When the etch step HF(g) → F (on 1 Si) + H (on 1 Co and 1 Si) (HF breaking its H-F bond) on adsorbate-free CoSi2 (111) facet ending in a Si–Co–Si sandwich (1.10 nm² slab cell) is calculated with transition-state theory on RPBE//r²SCAN+rVV10 (remark: not checked against measurements), the log10 of the rate of crossing the barrier in s⁻¹ (from the gas at 1 Torr, per free site, 25 °C) is -3.1, the log10 of the rate of crossing the barrier in s⁻¹ (from the gas at 1 Torr, per free site, 250 °C) is -0.4 and the log10 of the rate of crossing the barrier in s⁻¹ (from the gas at 1 Torr, per free site, 600 °C) is 1.1.
When bis(cyclopentadienyl)ruthenium adsorbed on a full inhibitor layer of butanal (bound by butanal → C4H7O* + ½ H2; 5.6 per nm²), less one molecule per cell, on bare TiN(100) (1.78 nm² cell) is calculated with rev-vdW-DF2//r²SCAN+rVV10 (remark: not checked against measurements), the molecular adsorption energy (negative if bound) is -0.48 eV.
We ran LAK on r²SCAN geometries on a Ga atom (bonded to 4 O; 2.66 Å from the defect) at interstitial H (charge -1; as H on metal; nearest metals Zn at 1.7 Å, Zn at 1.9 Å, In at 2.2 Å, Ga at 2.7 Å and Ga at 3.1 Å) in amorphous phase of InGaZnO4 (3 K/ps quench) (remark: such values missed their lab check; a learned potential made the glass; usually not the lowest form at this charge; includes a lasting rearrangement of the glass) and found that its quadrupole coupling C_Q of ⁷¹Ga is 12.3 MHz.
When interstitial H in non-crystalline In-Ga oxide of metal ratio In:Ga = 2:1 (Ga–H–In bridge in charge state -1, Ga–H 1.72 Å, H–In 1.90 Å, min. H···O separation 2.52 Å) is calculated with DFT (r2SCAN) (remark: a learned potential made the glass; this method's wavenumbers just missed their lab check), the highest harmonic wavenumber of H is 1577 cm-1 and the Bader charge of H is -0.46 e.
We ran r²SCAN+rVV10 on the etch reaction Mo(s) + 6 CO(g) → Mo(CO)6(g) of Mo bulk (Im-3m) and found that its overall reaction energy per atom removed is -5.26 eV.
We ran RPBE + a wind-force scattering model on the vacancy-mediated jump of one Ag solute atom into an adjacent vacant Ru site in Ru (P6_3/mmc) (migration path of 2.64 Å, initial-to-final site vector (0.33, 0.67, 0.5) in crystal coordinates) (remark: the same calculation in r2SCAN missed its lab check; its sign is often wrong in transition metals) and found that its electron-wind coefficient K, the wind's effective charge times the resistivity (negative if pushed along the electron flow) (current along the jump) is 25 μΩ cm.
We ran harmonic transition-state theory on optB88-vdW//rev-vdW-DF2 on the surface reaction Ir(CH2CHCH2)2_ads → Ir(CH2CHCH2)_ads + CH2CHCH2_ads over Ir(111) (remark: the same calculation in rev-vdW-DF2 missed its lab check on barriers; the saddle is mainly another motion than the bond's breaking) and found that its log10 of the forward rate constant in s⁻¹ (200 °C) is 7.0, its log10 of the forward rate constant in s⁻¹ (300 °C) is 8.0, its log10 of the forward rate constant in s⁻¹ (400 °C) is 8.8 and its log10 of the backward rate constant in s⁻¹ (300 °C, per site at unit coverages) is 5.3.
We ran ωB97X-D3(BJ) on gaseous InMe(NH2)⁺ (singlet, cation of: amido(methyl)indium) and found that its zero-point energy is 1.658 eV, its lowest harmonic wavenumber is 44 cm-1 and its highest harmonic wavenumber is 3691 cm-1.